Task: estimate the MACE-MPA-0 (machine-learned potential) result for Ta2RhPt (Cmmm) (remark: without LO-TO splitting).
Answer: ω_max(Γ) 199 cm⁻¹

Task: estimate the GFN1-xTB (tight binding) result for TaNb2WS8 (P-6m2) (remark: doubtful: it relaxed to a cell whose proportions differ from the given one's by over 8%; without LO-TO splitting).
Answer: ω_max(Γ) 435 cm⁻¹

Task: estimate the PET-OMAD-S (machine-learned potential) result for CdZn4S3Te2 (Imm2) (remark: without LO-TO splitting).
Answer: ω_max(Γ) 295 cm⁻¹

Task: estimate the MACE-MPA-0 (machine-learned potential) result for NbTaCo3Ir (R3m) (remark: without LO-TO splitting).
Answer: ω_max(Γ) 334 cm⁻¹

Task: estimate the EAM (force field) result for Ag2CoAu9 (C2/m) (remark: without LO-TO splitting).
Answer: ω_max(Γ) 155 cm⁻¹

Q: What does GGA-PBEsol give for PdAu6Al (I4/mmm) (remark: without LO-TO splitting)?
A: The ω_max(Γ) is 221 cm⁻¹.

Q: What does GGA-PBEsol give for Sc3S4 (Cmmm) (remark: without LO-TO splitting)?
A: The ω_max(Γ) is 347 cm⁻¹.

Task: estimate the GGA-PBEsol result for Na2AgAuTe2 (P-6m2) (remark: without LO-TO splitting).
Answer: ω_max(Γ) 168 cm⁻¹

Q: What does PET-OMat-S (machine-learned potential) give for Sc5YGaN7 (R3m) (remark: without LO-TO splitting)?
A: The ω_max(Γ) is 628 cm⁻¹.

Q: What does PET-OMAD-S (machine-learned potential) give for AgCd5 (P4/mmm) (remark: without LO-TO splitting)?
A: The ω_max(Γ) is 143 cm⁻¹.

Task: estimate the PET-OMat-S (machine-learned potential) result for Mn2Pb3Se3Te2 (R-3m) (remark: without LO-TO splitting).
Answer: ω_max(Γ) 152 cm⁻¹

Q: What does SevenNet-l3i5 (machine-learned potential) give for PbBeSTe (I-4m2) (remark: without LO-TO splitting)?
A: The ω_max(Γ) is 684 cm⁻¹.